With r2SCAN meta-GGA, we obtain for hexagonal Sc2Fe3Rh [P63/mmc] an interband ε2 (3 eV) of 17 and an interband ε2 (5 eV) of 8.1. Calculations on Mg2MoRu [P4mm] with r2SCAN meta-GGA yield a reflectance (450 nm) of 58 %, a reflectance (550 nm) of 56 %, a reflectance (633 nm) of 51 % and a reflectance (650 nm) of 50 %. With r2SCAN meta-GGA, we obtain for cubic Ag3Cd4F12 [Im-3] a volume of 15.8 Å³/atom. Calculations on trigonal CaInPuBr6 [P-31c] with r²SCAN+rVV10 yield an energy above hull of 37 meV/atom, a cohesive energy of 3.70 eV/atom, a density of 4.48 g/cm³ and a formation energy with spin-orbit coupling of -1.739 eV/atom. Calculations on C19H15NO3S [P-1] with r²SCAN+rVV10 yield an electron density of states mass of 6.5 m_e, an effective density of conduction states at 300 K of 4.2e+20 per cm³, a distance to the next conduction band of 0.09 eV, a hole mass of 4.7 m_e, a hole density of states mass of 7.7 m_e and an effective density of valence states at 300 K of 5.4e+20 per cm³. Calculations on Ba2ZrS4 [Pnma] with r²SCAN+rVV10 shifted to the HSE06 gap yield a refractive index at 589 nm (along a) of 2.45, a refractive index at 589 nm (along b) of 2.40 and a refractive index at 589 nm (along c) of 2.34. Calculations on orthorhombic ZnGa3Al4 [Pmna] with r2SCAN meta-GGA yield a mean Bader basin volume (Zn) of 15.9 Å³, a mean Bader basin volume (Ga) of 18.5 Å³ and a mean Bader basin volume (Al) of 14.6 Å³. With r2SCAN meta-GGA, we obtain for tetragonal Rh3AuAl4 [P4/mmm] a formation energy of -0.94 eV/atom. Calculations on triclinic C26H32CaN2O14P2 [P-1] with r2SCAN meta-GGA yield a r2SCAN gap without the coupling of 2.83 eV. Calculations on trigonal RbNaVI6 [P312] with r²SCAN+U+rVV10 yield a field gradient Vzz (Rb) of -0.50 ×10²¹ V/m², a field gradient's asymmetry (Rb) of 0.00, a quadrupole coupling size (Rb) of 1.60 MHz, a highest NQR line (Rb) of 0.800 MHz, a field gradient Vzz (Na) of 0.193 ×10²¹ V/m² and a field gradient's asymmetry (Na) of 0.00. With r2SCAN meta-GGA, we obtain for BaGeTeO6 [P312] a gap slope with pressure of 50.1 meV/GPa, a calculated gap slope with log volume of -5.03 eV, a calculated least direct gap slope with log volume of -5.40 eV and a hydrostatic bulk modulus of 100 GPa. Calculations on rhombohedral NiMn3O8 [R-3m] with HSE06 hybrid DFT yield a calculated least direct gap of 2.68 eV. With r²SCAN+rVV10, we obtain for rosickyite (S) a formation energy of 0.00 eV/atom. In the lab, S (monoclinic β, P21/c) shows a formation enthalpy of 0.0031 eV/atom (relative to rhombic sulfur). Calculations on triclinic Bi6FeNb3O18 [P1] with r²SCAN+U yield a hole mass (along a) of 2.7 m_e and a hole mass (along b) of 5.7 m_e. With r²SCAN+rVV10, we obtain for orthorhombic Na2CdTe2 [Ibam] a formation energy of -0.86 eV/atom. With r²SCAN+rVV10, we obtain for tetragonal Rb2ScInTe4 [I-42m] a calculated least direct gap of 2.18 eV and a calculated band gap with spin-orbit coupling of 2.10 eV. Calculations on rhombohedral Tl(NO3)3·3H2O [R-3] with r²SCAN+rVV10 yield a mean Bader basin volume (Tl) of 14.3 Å³, a mean Bader basin volume (N) of 5.4 Å³, a mean Bader basin volume (H) of 1.7 Å³ and a mean Bader basin volume (O) of 14.0 Å³. Calculations on rhombohedral AuSb2As [R-3m] with r2SCAN meta-GGA yield an interband ε2 (0.5 eV) of 98, an interband ε2 (0.75 eV) of 85, an interband ε2 (1 eV) of 84, an interband ε2 (1.25 eV) of 64, an interband ε2 (1.5 eV) of 31 and an interband ε2 (2 eV) of 16. Calculations on monoclinic RbInSe2 [C2/c] with r²SCAN+rVV10 shifted to the HSE06 gap yield a calculated onset above band gap of 0.04 eV, an onset of direct absorption at 10 per μm of 3.41 eV, a direct absorption at 589 nm of 0.00 per μm and an efficiency of an ideal solar cell 0.5 μm thick by direct absorption of 9.4 %. With r2SCAN meta-GGA, we obtain for tetragonal Ti2In [I4/mmm] a states at the Fermi level of 0.63 per eV per atom. With r2SCAN meta-GGA, we obtain for hexagonal LaCuSn [P63/mmc] a field gradient Vzz (La) of -1.54 ×10²¹ V/m², a field gradient's asymmetry (La) of 0.00, a quadrupole coupling size (La) of 7.69 MHz, a highest NQR line (La) of 1.65 MHz, a field gradient Vzz (Cu) of 6.79 ×10²¹ V/m² and a field gradient's asymmetry (Cu) of 0.00. Calculations on ScZrAu [Pnma] with r2SCAN meta-GGA yield a mean Bader charge (Sc) of 1.47 e, a mean Bader charge (Zr) of 1.39 e and a mean Bader charge (Au) of -2.86 e. Calculations on hexagonal ErCo6Ge6 [P6/mmm] with r2SCAN meta-GGA yield a formation energy of -0.21 eV/atom. Calculations on orthorhombic Ta5Ru6Ge [Immm] with r2SCAN meta-GGA yield a states at the Fermi level of 0.78 per eV per atom.